Computed values

Crystal, Space group, System, Theory, Remark, Result
the transition state of the gas-phase ligand exchange SnCl2 + Al(C2H5)3 → Sn(C2H5)Cl + Al(C2H5)2Cl, -, "singlet path, step 2 of 2", ωB97X-D3(BJ), -, Al–Cl separation for the bond created by the reaction 2.19 Å; Al–Cl Mayer BO (bond made in the reaction) 0.84
wurtzite GaN, No. 186, "phosphorus-phosphorus pair (P_N–P_N), charge 0, Cs symmetry, local vibrational mode: the 2nd highest of 4, in a phonon gap", DFT-r2SCAN, "its lab check passed, but had no case like this", harmonic wavenumber 484 cm-1
amorphous indium gallium oxide with an atomic In:Ga ratio of 1:1, -, "In atom (bonded to 6 O; 3.57 Å from the defect) at an O vacancy (charge 0; the missing O was bonded to 3 In and 1 Ga; nearest metals Ga at 1.5 Å, In at 2.0 Å, In at 2.4 Å, In at 2.5 Å and Ga at 3.5 Å)", LAK on r²SCAN geometries, "such values missed their lab check, which had only other elements; a learned potential made the glass", ¹¹⁵In NQCC (C_Q) 185 MHz
BN, No. 216, "antisite boron on the nitrogen sublattice (B_N), charge -1, spin 1/2, about C3v symmetry, nucleus: B with 3 N at 1.57 to 1.59 Å and 1 B at 1.60 Å, 1.6 Å from the atom with the most spin, mean of 3 alike", DD-PBE0 on HSE06 geometries, -, isotropic ¹¹B hyperfine coupling constant 5.72 MHz; ¹¹B anisotropic hyperfine constant b (A∥ = a + 2b) 4.02 MHz; e²qQ/h for ¹¹B -2.64 MHz; N↑ − N↓ in the atom's Voronoi cell 0.025 electrons